When a neutral S atom on Si's site in Si(001)-2x1:Cl (2.36 nm² slab cell) is calculated with r²SCAN+rVV10, the mean length of the S atom's bonds to the host (in the third atomic layer (between the dimer rows)) is 2.48 Å, the mean length of the S atom's bonds to the host (in the fourth atomic layer (between the dimer rows)) is 2.49 Å, the mean length of the S atom's bonds to the host (in the fourth atomic layer (under a dimer row)) is 2.43 Å, the average S–host bond length for S in the sixth atomic layer is 2.46 Å, the mean length of the S atom's bonds to the host (in the ninth atomic layer) is 2.46 Å and the mean length of the S atom's bonds to the host (in the top atomic layer, without that site's Cl) is 2.32 Å.